Computed values

- interstitial F at the (112)[1-10] symmetric tilt grain boundary in C11b MoSi2, 1.22 solute atoms per nm²: GGA-PBEsol (remark: not checked against measurements) most-stable-site segregation energy, bulk MoSi₂ same-site reference, negative when bound -3.38 eV